Compound	Symmetry	Method	Main EELS peak energy (TDDFT) [eV]
Cr₂MnS₄	C2/m	time-dependent r2SCAN	21.8
B₄Nb₃	Immm	time-dependent r2SCAN	23.5
Cs₂Se₄Si	C2/m	time-dependent r2SCAN	20.0
CaC6	P63/mmc	time-dependent r2SCAN	23.1
CaHgSn	P6₃mc	time-dependent r2SCAN	12.9
Cu₂Si₂Y	P4/nmm	time-dependent r2SCAN	17.5
Fe₃IrNb₂	P6₃/mmc	time-dependent r2SCAN	23.6
MnCN2	R-3m	time-dependent r2SCAN	22.6